Calculated properties

According to rev-vdW-DF2, the SiH₃CH₃* → SiH₂CH₃* + H* step on Si-terminated TaSi₂(101̄2) at a CH₃O precoverage of 7.9 nm⁻² (1.53 nm² surface supercell) (remark: this method missed its lab check on clean surfaces' barriers; the layer has a lower arrangement that the search missed; the surface itself rearranges; counts from the reactant's rearranged layer; the top may be too high, as its layer is in a higher form than the reactant's; the search may have missed a lower arrangement of the layer; may include a further rebuilding of the surface; the barrier may be far too high, as the top wasn't joined to the reactant; any barrier to entering the layer is left out; no saddle, as the path falls straight to the products) has an apparent activation energy along the proposed path, relative to the reactant in the gas phase of 0.11 eV.
At the optB88-vdW//rev-vdW-DF2 level, the reaction SiI3CH3* → SiI2CH3* + I* on Mo(110) (remark: the same calculation in rev-vdW-DF2 missed its lab check; it probably has a faster way to split; no saddle, as the path falls straight to the products; a reactant or product has no intact minimum; further bonds break past the saddle) shows an apparent activation energy along the proposed path, relative to the reactant in the gas phase of -1.13 eV.
According to RPBE//rev-vdW-DF2, the reaction Ru(CO)4* → Ru(CO)3* + CO* on Ru/Si-terminated CsCl-type RuSi(110) precovered with 6.2 CH3 per nm² (0.97 nm² surface supercell) (remark: the surface itself rearranges; the layer rearranges into a higher form than its reference, and a lower one may exist; no saddle, as the path falls straight to the products; the top lies below the separated reactants or products) has an apparent activation energy along the proposed path, relative to the reactant in the gas phase of -0.24 eV.
According to r2SCAN+rVV10//rev-vdW-DF2, TaCl₅* → TaCl₄* + Cl* on Al-terminated Al₃Ta(110) with 17.2 Al/nm² preadsorbed (1.4 nm² surface supercell) (remark: the same calculation in rev-vdW-DF2 missed its lab check on clean surfaces' barriers; no saddle was found on the path) has an apparent activation energy along the proposed path, relative to the reactant in the gas phase of -0.93 eV and an E_top − E_top(clean surface) for the proposed reaction path, both vs. gas phase of 1.28 eV.
According to optB88-vdW//rev-vdW-DF2, the reaction Ti(CH3)2Cp2* → Ti(CH3)Cp2* + CH3* on Si-terminated C54-TiSi2(111) precovered with 5.5 I per nm² (1.82 nm² surface supercell) (remark: the same calculation in rev-vdW-DF2 missed its lab check on clean surfaces' barriers; any barrier to entering the layer is left out; no saddle, and the path may rise further) has an apparent activation energy along the proposed path, relative to the reactant in the gas phase of -0.58 eV.